{"compound": "hafnium(IV) silicate", "space_group": "I41/amd", "system": "complex formed by a F substitutional on O and a Ti substitutional on Hf (F_O–Ti_Hf), charge state -1, S = 1, approximately Cs symmetry", "method": "hybrid DFT (HSE06)", "total net spin on fluorine atoms [electrons]": 0.03, "total net spin on hafnium atoms [electrons]": 0.02, "total net spin on oxygen atoms [electrons]": 0.19, "total net spin on silicon atoms [electrons]": 0.02, "total net spin on titanium atoms [electrons]": 1.74}